DFT results

Q: What does HSE give for NbRu2Pt in C2/m?
A: The electronic DOS in a window of about ±0.4 eV centered on the Fermi energy is 0.472 states/eV per atom.

Q: What does r2SCAN+D3(BJ)-ATM+SOC give for MgScCu4 in F-43m?
A: The electronic DOS in a window of about ±0.4 eV centered on the Fermi energy is 0.477 states/eV per atom.

Task: estimate the LDA result for Ge4Pb3 in R-3m (constrained to the Sn3Ge4 lattice).
Answer: electronic DOS in a window of about ±0.4 eV centered on the Fermi energy 0.131 states/eV per atom

Q: What does SCAN give for AuRhTa2 in P4/mmm?
A: The electronic DOS in a window of about ±0.4 eV centered on the Fermi energy is 0.575 states/eV per atom.